When cubic Na3SbSe4 (I-43m) is calculated with r2SCAN+rVV10, the K<sub>0</sub> is 24 GPa.

When PrRu₂Zn₂B (#123) is calculated with PBE, the ρ<sub>calc</sub> is 8.20 g/cc, the ΔE vs. competing phases is -17 meV/atom and the DOS at the Fermi level is 0.53 per eV per atom.